When the reaction HCl(g) → HCl(surface, split or whole) on hydroxyl-covered β-Ga2O3(010) (terminal OH: 5.8/nm², bridging OH: 5.8/nm²) after an uptake of 2.9 HCl/nm² (1.37 nm² slab cell) is calculated with HSE06//r2SCAN+rVV10 (remark: not checked against measurements), the average reaction energy from zero to this coverage is -1.12 eV and the mean ΔE_rxn from 1.5 nm⁻² up to this coverage is -1.02 eV.

When the reaction Mo((CH3)3CN)2(N(CH3)2)2* → Mo((CH3)3CN)(N(CH3)2)2* + (CH3)3CN* on Mo(110) precovered with 1.7 N(CH3)2 per nm² (slab cell with a surface area of 1.75 nm²) is calculated with harmonic transition-state theory on optB88-vdW//rev-vdW-DF2 (remark: the same calculation in rev-vdW-DF2 missed its lab check on clean surfaces' barriers; may be too fast, as any rise to the separated fragments isn't counted), the log10 of the forward rate constant in s⁻¹ at 200 °C is 11.1, the log10 of the forward rate constant in s⁻¹ at 300 °C is 11.5, the log10 of the forward rate constant in s⁻¹ at 400 °C is 11.7 and the log10 of the probability of reaction per impinging gas molecule at 300 °C, provided the layer does not block it is 0.0.

We ran HSE06 hybrid DFT on Au on Si's site in beta-Si3N4 (P63/m) (charge +1, spin 1, about C1 symmetry, nucleus: N with 2 Si at 1.74 to 1.75 Å and 1 Au at 2.04 Å, 2.98 Å from the atom with the most spin) and found that its PAW-sphere p spin population of the atom is 0.100 electrons.

We ran transition-state theory on r2SCAN+rVV10 on the reaction HfI4 → HfI3* + I* at a full inhibitor layer of acetic acid (bound by AcOH → C2H3O2* + ½ H2; 7.6 per nm²) on clean Ru(0001) (1.57 nm² periodic slab, gas held at 10 Pa) (remark: not checked against measurements; from a constrained structure, not a true saddle; the inhibitors move aside, over an unknown barrier; the top may be a constrained point on the way into the layer; with estimated vibrations) and found that its log₁₀ of the net reaction rate per surface site (s⁻¹) at 150 °C, side reactions ignored is -8.4, its log₁₀ of the net reaction rate per surface site (s⁻¹) at 250 °C, side reactions ignored is -7.0 and its log₁₀ of the net reaction rate per surface site (s⁻¹) at 350 °C, side reactions ignored is -6.0.

When a single Ru adatom on Cu(111) with Pd in a quarter of its top layer is calculated with transition-state theory on RPBE with r2SCAN+rVV10's prefactor (remark: not checked against measurements; the added element's arrangement is assumed), the per-path rate constant for hopping in the lowest-barrier direction at 25 °C is 2.6e+09 s⁻¹, the per-path rate constant for hopping in the lowest-barrier direction at 100 °C is 9.5e+09 s⁻¹ and the per-path rate constant for hopping in the lowest-barrier direction at 250 °C is 4.1e+10 s⁻¹.

When the reaction O-SiMe3* + TiCl4 → O-TiCl3* + SiMe3Cl (inhibitor's displacement; following O-H* + SiMe3(NMe2) → O-SiMe3* + HNMe2; the grafted Si is bonded to one O of the surface) on α-Al2O3(0001), hydroxylated, 15.3 bridging OH groups/nm² (in-plane supercell area 1.37 nm²) is calculated with HSE06-D3(BJ)//r2SCAN+rVV10 (remark: not checked against measurements), the reactant adsorption energy (negative if bound) is -0.78 eV and the energy change from the separated reactants to the separated products, at the energetically preferred site found is -1.52 eV.

When the reaction HexSH → C6H13S* + H* (by C-H scission; HexSH = hexanethiol) on clean W(110) (in-plane cell area 1.13 nm²) is calculated with optB88-vdW//r2SCAN+rVV10 (remark: r2SCAN+rVV10 missed its lab check on barriers), the reaction barrier from the adsorbed state is 0.78 eV and the transition-state energy relative to the separated reactants is -1.23 eV.

When BaPdSn3 (I4mm) (r2SCAN structure) is calculated with r2SCAN + Boltzmann transport with a constant mean free path (remark: this method missed its lab check; a component's sign depends on the scattering that is assumed; the bands' parts of the mean Hall coefficient nearly cancel, so unequal scattering could change even its sign), the low-field ordinary Hall constant at 295 K for a field applied along the a direction (positive if hole-like) is -1.14 ×10⁻¹⁰ m³/C, the ordinary weak-field Hall coefficient at 295 K with the field along the c axis (negative for electron-like carriers) is 6.01 ×10⁻¹⁰ m³/C and the ordinary ⟨R_H⟩ (295 K, B → 0, orientation average) is 1.24 ×10⁻¹⁰ m³/C.

We ran LAK on r2SCAN geometries on a Ga atom (neighbours O at 1.83, 1.84, 1.85 and 1.87 Å; nearest metal Ga at 3.06 Å; 4.98 Å from the defect) at an O vacancy holding one H (charge 0; as H on metal; the missing O was bonded to 2 Ga and 1 Zn; nearest metals Zn at 1.8 Å, Ga at 1.9 Å, Ga at 2.1 Å, Zn at 3.4 Å and Ga at 3.5 Å) in amorphous ternary oxide containing gallium and zinc in a mole ratio of 1 to 1 (remark: not checked against measurements; a learned potential made the glass; the isotropic part lacks core polarization; this form is never the stable one in HSE06) and found that its isotropic average Tr(A)/3 of the ⁶⁹Ga hyperfine tensor is 61.6 MHz, its ⁶⁹Ga hyperfine tensor principal component with the smallest absolute value is 58.9 MHz, its intermediate-magnitude principal value of the ⁶⁹Ga hyperfine tensor is 59.3 MHz and its principal ⁶⁹Ga HFCC (largest in magnitude) is 66.5 MHz.

When the reaction B(CH3)3(g) → B(CH3)2* + CH3* (dissociative adsorption) at two neighbouring rebonded atoms at a step's foot (bare Si and bare Si) on otherwise H-saturated Si(001)(2×1) containing rebonded SB steps (in-plane supercell area 4.73 nm²) is calculated with transition-state theory on rev-vdW-DF2//r2SCAN+rVV10 (remark: r2SCAN+rVV10 missed its lab check on barriers), the log10 of the rate coefficient in s⁻¹ for crossing the barrier out of the adsorbed state at 800 °C is 11.3 and the log10 of the rate coefficient in s⁻¹ for crossing the barrier out of the adsorbed state at 1000 °C is 11.5.

We ran LAK on r2SCAN geometries on a Ga atom (with a share of the trapped electrons; neighbours O at 1.83, 1.91 and 1.93 Å; nearest metal In at 2.75 Å; 2.83 Å from the defect) at interstitial H (charge -1; as a hydroxyl; nearest metals In at 2.6 Å, Ga at 2.8 Å, Ga at 2.8 Å, In at 2.9 Å and Ga at 3.0 Å) in amorphous ternary oxide containing indium and gallium in a mole ratio of 3 to 1 (remark: such values missed their lab check; a learned potential made the glass; it may ionize in a larger cell; metals trap two of the electrons, and in HSE06 such forms are almost never as stable as charge +1; the sign means little, as η is near 1) and found that its ⁷¹Ga quadrupolar coupling constant C_Q is 14.1 MHz and its electric-field-gradient (EFG) asymmetry η is 0.91.

When the Si(OH)3-OSiH3 + OH⁻ + N(CH3)4⁺ reaction (aqueous, Si-O cleavage, SiO2 cluster model) (3 additional explicit water molecules, 1 M preassociated etchant, associative pathway) is calculated with r2SCAN-D4/SMD//B3LYP-D4 (remark: this method missed its lab check), the Gibbs free energy of the reactant complex relative to the separated reactants at 25 °C is -26.8 kJ mol⁻¹, the first transition-state free energy referenced to the reactants at infinite separation (silicon–oxygen bond formation, 25 °C) is 26.6 kJ mol⁻¹, the ΔG of the adduct intermediate with respect to the separate reactants at 25 °C is 4.8 kJ mol⁻¹, the ΔG‡(TS2) with respect to the separated reactants for Si–O bond scission at 25 °C is 20.6 kJ mol⁻¹ and the G(product complex) − G(separated reactants) at 25 °C is -32.6 kJ mol⁻¹.

We ran HSE06-D3(BJ)//r2SCAN+rVV10 on the reaction Mo(CO)6 → MoC6O6* (in which the surface's Si-O bond parts) on dried a-SiO2 with strained, exposed Si sites and 1.4 free OH/nm² (in-plane cell area 1.45 nm²) (remark: not checked against measurements; one patch of a glass that a learned potential made; the slab has a lower form) and found that its reaction energy before product desorption, relative to the separated reactants is -0.45 eV.

When the I⁻ + ZrO⁺ ion-pair channel of gas-phase ZrOI under electron impact is calculated with r2SCAN-D4//ωB97X-D3(BJ) (remark: not checked against measurements), the thermodynamic threshold energy at 0 K is 7.30 eV.

We ran ωB97M(2)//PBE0-D3(BJ) on the gas-phase reaction CuCp2 + H2O → CuCp(OH) + CpH (remark: not checked against measurements) and found that its ΔH_298K for the reaction is 74.5 kJ mol⁻¹.

We ran PBEsol on HSE06 geometries on the model's 19 Si atoms bonded to four O in the amorphous SiO2 in a stack of nitrided SiO2 on Si0.75Ge0.25(110) strained to Si (remark: atoms' shifts narrowly missed their lab check; one small model of the interface; the frozen core made Si's shifts 12% too large in test molecules; includes this model's interface dipole) and found that its average initial-state binding-energy shift ΔE_B of the Si 2p level from its mean in the interior of the Si0.75Ge0.25 is 1.31 eV, its minimum initial-state Si 2p core-level shift relative to the mean line inside the Si0.75Ge0.25 is 0.98 eV and its maximum Si 2p BE shift in the initial-state approximation, referenced to the mean BE inside the Si0.75Ge0.25 is 1.67 eV.